DFT results

Within MS-B86bl, a (001) film of Nb2VC2 (about 11 Å thick (on the ordered crystal's own axes)) is found to have a work function Φ of 2.99 eV.

A film with its surfaces parallel to the (100) planes of zirconium monosulfide (ZrS) (thickness ≈ 9 Å, Te substituted for the outermost S) was studied in rVV10, where its work function Φ equals 4.11 eV.

Within MVS, LaIr4Ge6(0 0 1) (I-42m, No. 121) (13.4-Å-thick slab) is found to have a work function Φ of 4.94 eV.

Within hybrid DFT (HSE06), HfNb2Ga2(1 0 0) (P4/mbm, No. 127) (14.0-Å-thick slab) is found to have a work function Φ of 3.92 eV.